Simulation summary

At the r2SCAN level, PbSi [I-4m2] shows a density of states within about 0.2 eV of the Fermi level of 0.452 states/eV per atom and a mean Fermi velocity of 12.09 10⁵ m/s.
At the PBE level, Fe3NiB4 [Cm] (-0.5% uniaxial strain along [100]) shows a volume of 7.9 Å³ per atom.
According to r2SCAN, ordered In0.75Ga0.25N [P3m1] has a density of 6.715 g/cm³, a mean distance to the nearest neighbour of 2.074 Å, a lattice constant a of 3.455 Å, a lattice constant c of 11.25 Å and a mean distance from the Ga site to its 4 nearest neighbours of 2.035 Å.
According to LDA, Ni3GeSi2 [Pm] (remark: doubtful: it includes the strain energy of another functional's geometry) has an energy of formation of -0.44 eV per atom.